At the r2SCAN molecular dynamics level, the recoil ejection of Si from the surface of Br-terminated Si(100)-(2×1) (one Br per dimer atom) (out-of-plane outward kick to Si, recoil energy 17.93 eV, surface bonds 4 Si-Si, 3.31 Å below the highest atom, 1.18 nm² cell, T 0 K, one MD run) shows a mag. moment on the Si (atomic spheres, 116.45 fs) of 0.52 μB.